Computed values

An O atom (bonded to 2 In and 2 Zn at 1.92 to 2.20 Å) in a-In–Ga–Zn–O with cation ratio In:Ga:Zn = 5:1:3 (defect-free, quenched sample 5) was studied in LAK on r2SCAN geometries (remark: such values missed their lab check; a learned potential made the glass), where its ¹⁷O C_Q equals 1.98 MHz. Within r2SCAN meta-GGA, an O atom (bonded to 1 In and 2 Ga; 3.25 Å from the defect) at an O vacancy holding one H (charge -1; as H on metal; the missing O was bonded to 1 In and 2 Ga; nearest metals Ga at 1.8 Å, In at 2.1 Å, Ga at 2.1 Å, Ga at 3.4 Å and Ga at 3.6 Å) in amorphous indium gallium oxide with an atomic In:Ga ratio of 1:5 (remark: such values missed their lab check; a learned potential made the glass; metals trap two of the electrons, and in HSE06 such forms are almost never as stable as charge +1) is found to have a ¹⁷O C_Q of 4.53 MHz and an EFG tensor asymmetry of 0.25. Within LAK on r2SCAN geometries, an O atom (bonded to 1 In, 1 Ga and 1 Zn; 3.53 Å from the defect) at an O vacancy (charge +2; the missing O was bonded to 3 In and 1 Zn; nearest metals In at 2.1 Å, In at 2.4 Å, In at 2.7 Å, Zn at 2.8 Å and Zn at 3.4 Å) in a-In–Ga–Zn–O with cation ratio In:Ga:Zn = 2:1:3 (remark: such values missed their lab check; a learned potential made the glass; includes a lasting rearrangement of the glass; the sign means little, as η is near 1) is found to have a ¹⁷O C_Q of -4.91 MHz. Within HSE06 on r2SCAN geometries, an O atom (bonded to 2 Ga and 1 Zn; 2.65 Å from the defect) at an O vacancy holding two H (charge +2; as one H on metal and a hydroxyl; the missing O was bonded to 2 Ga and 2 Zn; nearest metals Ga at 1.9 Å, Zn at 1.9 Å, Ga at 2.4 Å, Zn at 2.5 Å and Zn at 3.3 Å) in amorphous gallium zinc oxide with an atomic Ga:Zn ratio of 2:1 (remark: such values missed their lab check; a learned potential made the glass) is found to have a ¹⁷O C_Q of 5.10 MHz. Within r2SCAN meta-GGA, an O atom (bonded to 1 In, 1 Ga and 2 Zn; 3.02 Å from the defect) at an O vacancy with one H 2.2 Å away (charge -1; as H on metal; the missing O was bonded to 2 In and 1 Ga; the metals nearest to the vacant site are In at 1.4 Å, In at 1.9 Å, Ga at 2.9 Å, Zn at 3.0 Å and Ga at 3.1 Å) in amorphous InGaZnO4 of low density (5.53 g/cm³) (remark: such values missed their lab check; a learned potential made the glass; it may ionize in a larger cell; metals trap two of the electrons, and in HSE06 such forms are almost never as stable as charge +1) is found to have a ¹⁷O C_Q of -3.45 MHz and an EFG tensor asymmetry of 0.89. An O atom (bonded to 1 In and 2 Ga; 2.79 Å from the defect) at an O vacancy holding one H (charge -1; as H on metal; the missing O was bonded to 2 In and 1 Ga; nearest metals Ga at 1.6 Å, In at 2.4 Å, In at 2.5 Å, Ga at 3.2 Å and Ga at 3.4 Å) in amorphous indium gallium oxide with an atomic In:Ga ratio of 1:2 was studied in r2SCAN meta-GGA (remark: such values missed their lab check; a learned potential made the glass; metals trap two of the electrons, and in HSE06 such forms are almost never as stable as charge +1; includes a lasting rearrangement of the glass), where its ¹⁷O C_Q equals 5.17 MHz and its EFG tensor asymmetry equals 0.10. Within LAK on r2SCAN geometries, an O atom (bonded to 2 Ga and 1 Zn; 2.94 Å from the defect) at an O vacancy holding one H (charge -1; as H on metal; the missing O was bonded to 1 In, 2 Ga and 1 Zn; nearest metals Zn at 2.1 Å, In at 2.2 Å, Ga at 2.2 Å, Ga at 2.8 Å and Zn at 3.1 Å) in a-In–Ga–Zn–O with cation ratio In:Ga:Zn = 1:4:1 (remark: such values missed their lab check; a learned potential made the glass; it may ionize in a larger cell; metals trap two of the electrons, and in HSE06 such forms are almost never as stable as charge +1) is found to have a ¹⁷O C_Q of 4.50 MHz. An O atom (bonded to 2 In and 1 Ga; 2.69 Å from the defect) at an O vacancy holding one H (charge +1; as H on metal; the missing O was bonded to 2 In and 2 Ga; nearest metals Ga at 1.9 Å, Ga at 2.4 Å, In at 2.4 Å, In at 2.8 Å and In at 3.4 Å) in a-In–Ga–Zn–O with cation ratio In:Ga:Zn = 2:3:1 was studied in HSE06 on r2SCAN geometries (remark: such values missed their lab check; a learned potential made the glass), where its ¹⁷O C_Q equals 5.94 MHz.